Simulation summary

| Formula | System | Method | Remark | Result |
|---|---|---|---|---|
| bare Ir(111) | C atom (bonded to O and W, and to Ir of the surface; one of 2 alike) of intact adsorbed W(CO)6, coverage 0.98 per nm² | r2SCAN+rVV10 | at best metastable, as a reacted form is lower | carbon–oxygen bond length 1.22 Å; carbon–tungsten bond length 2.18 Å; adsorbate–substrate bond distance d(C–Ir) 1.94 Å; z − z(top heavy atom of the adsorbate-free surface) 1.9 Å |
| OH-terminated α-cristobalite SiO$_{2}$(101) bearing 4.9 single Si–OH groups per square nanometer | C atom (in C8H8O2Ru; bonded to O and Ru; one of 2 alike) of the adsorbed product of the step Ru(chd)(CO)3 → Ru(chd)(CO)2* + CO (chd = 1,3-cyclohexadiene), coverage 0.61 × 10¹⁴ cm⁻² | r2SCAN+rVV10 | the product may have lower forms | carbon–oxygen bond length 1.16 Å; carbon–ruthenium bond length 1.87 Å; z − z(top heavy atom of the adsorbate-free surface) 1.0 Å |
| pristine Ru(0001) | C atom (in C5H7CuO2; bonded to O and 2 C; one of 2 alike) of the adsorbed product of the step Cu(acac)2 → Cu(acac)* + acac*, coverage 0.99 × 10¹⁴ cm⁻² | r2SCAN+rVV10 | the product may have lower forms | carbon–oxygen bond length 1.26 Å; shortest C–C bond length 1.43 Å; longest C-C bond distance 1.50 Å; z − z(top heavy atom of the adsorbate-free surface) 3.0 Å |
| CoSi$_{2}$(111) without adsorbates, its outer trilayer consisting of one Co plane between two Si planes | C atom (bonded to O and Mo, and to Co of the surface) of intact adsorbed Mo(CO)6, coverage 0.91 × 10¹⁴ cm⁻² | r2SCAN+rVV10 | at best metastable, as a reacted form is lower | carbon–oxygen bond length 1.28 Å; carbon–molybdenum bond length 2.22 Å; adsorbate–substrate bond distance d(C–Co) 1.77 Å; z − z(top heavy atom of the adsorbate-free surface) 1.4 Å |